Computed values

wurtzite aluminum nitride, Y_Al-Va_Al, charge -1, spin 1, about Cs symmetry, nucleus: N with 3 Al at 1.86 to 1.88 Å, with the most spin, mean of 2 alike by r2SCAN on HSE06 geometries (remark: in a test radical the isotropic part was over 25% off the all-electron value) => isotropic part of the nitrogen-14 hyperfine tensor 25.1 MHz, dipolar hyperfine coupling T of ¹⁴N (A∥ = A_iso + 2T) 16.9 MHz
h-boron nitride, C_B-C_N, at the measured lattice, charge +1, spin 1/2, about C2v symmetry, nucleus: N with 1 C at 1.36 Å and 2 B at 1.48 to 1.51 Å, 2.41 Å from the atom with the most spin, mean of 2 alike by DD-PBE0 on HSE06 geometries => isotropic part of the nitrogen-14 hyperfine tensor 2.96 MHz, dipolar hyperfine coupling T of ¹⁴N (A∥ = A_iso + 2T) 3.96 MHz, ¹⁴N NQCC 1.78 MHz, site spin magnetisation (Voronoi-cell integration) 0.072 electrons
wurtzite gallium(III) nitride, F_N-Fe_Ga, charge +2, spin 5/2, about Cs symmetry, nucleus: N with 1 Fe at 1.91 Å and 3 Ga at 1.95 to 1.97 Å, 1.91 Å from the atom with the most spin, mean of 2 alike by DD-PBE0 on HSE06 geometries => isotropic part of the nitrogen-14 hyperfine tensor 4.10 MHz, dipolar hyperfine coupling T of ¹⁴N (A∥ = A_iso + 2T) 1.01 MHz, ¹⁴N NQCC -0.68 MHz, site spin magnetisation (Voronoi-cell integration) 0.208 electrons